First-principles data

2H-SnS₂ (P-3m1, trigonal), Cl-for-S substitution, growth conditions most conducive to defect formation
functional: r²SCAN+rVV10 with HSE06 band edges
remark: further charges may be stable
defect formation energy E^f for a mid-gap Fermi level: 0.01 eV